crystal	symmetry	method	E_form [eV atom⁻¹]
SmCuO2	R-3m	r2SCAN+U	-2.6
thortveitite-type indium pyrosilicate	-	HSE06 hybrid DFT	-2.4